Simulation summary

Within DFT-r2SCAN, Sm₂ThS₅ (space group Pnma) is found to have a cv at 298 K of 0.267 J/g·K.
Sr₃CoON₂ (space group P4/mmm) was studied in DFT-r2SCAN, where its cv at 298 K equals 0.415 J/g·K.
Pd₃P₂S₈ (space group P-3m1) was studied in r²SCAN+rVV10, where its cv at 298 K equals 0.433 J/g·K.
Cu₂HgSiTe₂S₂ (space group C2) was studied in DFT-r2SCAN, where its cv at 298 K equals 0.274 J/g·K.
Within r²SCAN+U, VO (space group Pmmn) is found to have a cv at 298 K of 0.584 J/g·K.
Within r²SCAN+rVV10, K₂LiTiAs₂ (space group Ibam) is found to have a cv at 298 K of 0.494 J/g·K.
Within DFT-r2SCAN, ordered Ga₀.₇₅Al₀.₂₅P (space group I-42m) is found to have a cv at 298 K of 0.474 J/g·K.
Within DFT-r2SCAN, SmOF (space group R-3m) is found to have a cv at 298 K of 0.340 J/g·K.
Within r²SCAN+U, CoVO₄ (space group C2/m) is found to have a cv at 298 K of 0.585 J/g·K.
Mg₂Si₅N₈ (space group Cc) was studied in DFT-r2SCAN, where its cv at 298 K equals 0.716 J/g·K.
Na3VF6 (space group P21/c) was studied in r²SCAN+U, where its cv at 298 K equals 0.923 J/g·K.
Within DFT-r2SCAN, InP₃O₉ (space group Cc) is found to have a cv at 298 K of 0.576 J/g·K.